compound & space group & case & functional & result \\
\hline
ZnRh$_{2}$Pt & Cmmm, #65 & - & PET-MAD-S 1.6 (machine-learned potential) & frequency of the lowest Γ-point optical mode (negative values denote imaginary frequencies) 49.21 cm⁻¹ \\
AlInMgSe$_{4}$ & I$\bar{4}$, #82 & (110) in-plane biaxial strain of +1.5%, no out-of-plane cell relaxation & PBEsol & frequency of the lowest Γ-point optical mode (negative values denote imaginary frequencies) 65.99 cm⁻¹; average electronic part of the relative permittivity 6.122; n$_{∞}$ (orientational average) 2.474 \\
Hg2SeTe & Pmn21 & - & PBEsol & frequency of the lowest Γ-point optical mode (negative values denote imaginary frequencies) 16.70 cm⁻¹; lattice thermal conductivity at 300 K, averaged over x, y and z 1.079 W/(m·K); κ$_{l}$,avg (300 K, no isotope scattering) 1.080 W/(m·K) \\
CoFeTa$_{4}$ & I422, #97 & - & r2SCAN & frequency of the lowest Γ-point optical mode (negative values denote imaginary frequencies) 86.87 cm⁻¹ \\